Calculated properties

Within HSE06, Ni7Ge2Si(100) (I4/mmm) (5.4 Å film) (remark: doubtful: it includes the strain energy of another functional's geometry) is found to have a surface energy per unit area of 1.66 J m⁻². Cs4TeHI (I4mm) was studied in PBEsol, where its arithmetic mean of the Voigt and Reuss shear moduli equals 5.13 GPa, its Hill Young's modulus EH equals 13.30 GPa, its elastic stiffness coefficient c11 equals 18.41 GPa, its elastic stiffness coefficient c12 equals 3.82 GPa and its elastic stiffness coefficient c13 equals 8.87 GPa. MgGaAlO4 (C2/m) was studied in HSE06, where its computed largest energy gap near the Fermi level equals 5.642 eV and its computed energy gap between occupied and unoccupied states equals 5.642 eV. KRhSe2(10-10) (P-3m1) (16.5 Å film) was studied in PET-MAD-S 1.6 (machine-learned potential), where its surface energy per unit area equals 0.48 J m⁻².